DFT results

| Formula | Space group | Method | Position of the main maximum of −Im(1/ε) in TD-DFT [eV] |
|---|---|---|---|
| MoTcB₂C | P6₃mc | time-dependent LDA | 27.2 |